Calculated properties

At the r2SCAN level, the (0001) rhombohedral Nb$_3$W$_4$ surface [R$\bar{3}$m] (12.9 Å slab) shows a surface energy of 3.15 J/m2.